formula & system & functional & remark & Pt 4f7/2 core-level binding energy relative to E$_F$ (calibrated against one experimental peak) [eV] & XPS chemical shift of Pt 4f7/2 from the substrate component [eV] & initial-state term of ΔE$_B$(Pt 4f7/2) relative to the substrate line [eV] & final-state component of the Pt 4f7/2 CLS (referenced to the substrate line) [eV] \\
\hline
(111) surface of platinum with 25% of its fcc hollows occupied by oxygen in a 2×2 superstructure & surface Pt atom (bonded to O and 9 Pt, and to C of the adsorbate; 0.9 Å below the adsorbate-free surface's top heavy atom) beside the adsorbed product of the step Ru(dmbd)(CO)3 → C9H9O3Ru* + H* (Ru(dmbd)(CO)3 dissociates at a C-H bond of one of the diene's methyls; dmbd = 2,3-dimethylbutadiene), θ = 0.94 nm⁻² & r2SCAN ΔSCF on r2SCAN+rVV10 geometries & its lab check passed, but had no case like this; the program warned about the relaxation's electronic state; the product may have lower forms & 71.81 & 0.75 & 0.52 & 0.23 \\